Calculated properties

We ran RPBE on ordinary Ga–O bond in the vicinity of the interface of amorphous HfO2 on amorphous InGa3Zn2O8 (1.6 Å into the amorphous InGa3Zn2O8 from interface 2, total charge 0, reaction: among the atoms of Ga-O + H2, a step that breaks Ga-O, In-O, In-O, Hf-O, Hf-H and H-H and forms In-H, O-Hf and O-H) (remark: one path at one site in one model; a more direct path may be much lower; not checked against measurements) and found that its transition-state energy relative to the isolated neutral site and gas-phase H2 is 2.69 eV. When an O vacancy near the interface of Al2O3 on GaN(0001) (2.7 Å into the amorphous Al2O3 from interface 1, the Ga face, (0001), of GaN against Al2O3, total charge 0, reaction: the O vacancy + H2 → 2 H on its cations) is calculated with r2SCAN+rVV10 (remark: one path at one site in one model; not checked against measurements), the transition-state energy relative to the isolated neutral site and gas-phase H2 is 0.87 eV and the E_FS relative to neutral site + H2(g) is -0.88 eV. We ran RPBE on an O vacancy near the interface of amorphous Al2O3 on amorphous InGa3Zn2O8 (0.8 Å into the amorphous InGa3Zn2O8 from interface 2, total charge 0, reaction: the O vacancy + H2 → 2 H on its cations) (remark: one path at one site in one model; not checked against measurements) and found that its transition-state energy relative to the isolated neutral site and gas-phase H2 is 1.30 eV and its E_FS relative to neutral site + H2(g) is 0.10 eV. We ran r2SCAN meta-GGA on Al2O3/Si(001) interface with a nearby oxygen vacancy (0.2 Å into the amorphous Al2O3 from interface 1, the upper (001) face of Si against Al2O3, total charge 0, reaction: among the atoms of the O vacancy + H2, a step that breaks Si-Si, Al-O, O-Al, O-Al and H-H and forms Si-H, Si-H, Si-H and Al-H) (remark: one path at one site in one model; a more direct path may be much lower; not checked against measurements) and found that its transition-state energy relative to the isolated neutral site and gas-phase H2 is 1.97 eV.